DFT results

At the r2SCAN meta-GGA level, Al1 Cu2 Fe1 S4 [No. 82] (remark: doubtful) shows a mixing energy relative to CuAlS$_2$ and CuFeS$_2$ in the I$\bar{4}$2d structure of -114.5 meV/atom.